Simulation summary

We ran r²SCAN on PdAu<sub>4</sub>In<sub>2</sub> (Cmmm) and found that its resistivity at 300 K of a square wire 8 nm wide in r2SCAN is 27.7 μΩ cm.